Computed values

When C10H8Br2Cl2N2Pd [P-1, #2] is calculated with vdW-DF-C09 (remark: doubtful), the effective mass of electrons is 7.83 m_e.

We ran rev-vdW-DF2 on I2Br [C2, #5] (uniaxially strained by -0.5% along [100]) and found that its effective mass of electrons is 0.71 m_e.

When ZrSeTe [C2/m] is calculated with rev-vdW-DF2, the V/N is 27.7 Å3/atom.

When Ru2CuAg2 [I4/mmm, #139] is calculated with HSE06, the calculated energy band gap is 0.00 eV.